Computed values

r²SCAN predicts that HfZr6Rh2 (No. 12) has a mean atoms-in-molecules (AIM) charge on Hf of 0.82 e, a mean atoms-in-molecules (AIM) charge on Zr of 0.54 e and a mean atoms-in-molecules (AIM) charge on Rh of -2.04 e.

r²SCAN gives YFeGa2 (No. 65) a mean atoms-in-molecules (AIM) charge on Y of 1.70 e, a mean atoms-in-molecules (AIM) charge on Fe of -0.38 e and a mean atoms-in-molecules (AIM) charge on Ga of -0.66 e.

r²SCAN gives CaCo5Si3 (No. 63) a mean atoms-in-molecules (AIM) charge on Ca of 1.42 e, a mean atoms-in-molecules (AIM) charge on Co of -0.33 e and a mean atoms-in-molecules (AIM) charge on Si of 0.08 e.

r²SCAN predicts that SrCo2Al3 (No. 63) has a mean atoms-in-molecules (AIM) charge on Sr of 1.27 e, a mean atoms-in-molecules (AIM) charge on Co of -2.08 e and a mean atoms-in-molecules (AIM) charge on Al of 0.96 e.